Calculated properties

* Ca$_2$PdZn$_{16}$ [R3m, No. 160]: r²SCAN ⟨V$_{Bader}$⟩(Ca) 13.9 Å3, ⟨V$_{Bader}$⟩(Pd) 19.2 Å3, ⟨V$_{Bader}$⟩(Zn) 15.8 Å3
* Rb2OsCl4F2 [I4/mmm], 189Os Mössbauer spectrum: r2SCAN+rVV10 Os isomer shift relative to a ¹⁸⁹Ir source 0.94 mm/s